Simulation summary

- Cs2BaPb2Te4 (C2/m): DFT-HSE06 crystal density 5.423 g/cm³, mean NN distance 3.238 Å, a-axis lattice constant 20.10 Å, b-axis length 4.680 Å, lattice parameter c 9.739 Å, conventional unit cell angle β 117.4 °
- trigonal Co2Cu7 (P-31m): r2SCAN+rVV10 mean atomic volume 11 Å^3/atom
- cubic Y2SbTe (Fd-3m): MACE-MPA-0 (machine-learned potential) formation energy per atom -1.3 eV per atom
- trigonal BaYCu2Sn2 (P-3m1): PET-MAD-S 1.6 (machine-learned potential) formation energy per atom -0.6 eV per atom
- Cs4NiPtSe4 (Cm): DFT-PBEsol formation energy per atom -0.8 eV per atom
- rhombohedral Y6OsO12 (R-3): MACE-MPA-0 (machine-learned potential) lowest ω_opt(Γ) (< 0 if imaginary) 102.7 cm⁻¹
- tetragonal Ta3B2 (P4/mbm): DFT-r2SCAN D(E) averaged from about 0.2 eV below to about 0.2 eV above E_F 0.249 states/eV per atom, G_VRH 200.6 GPa, Hill-averaged Young's modulus 483.2 GPa, C11 566.5 GPa, C12 115.9 GPa, C13 149.0 GPa
- tetragonal MgInSnSb (P4mm): DFT-HSE06 (remark: doubtful: it includes the strain energy of another functional's geometry) formation energy per atom 0.0 eV per atom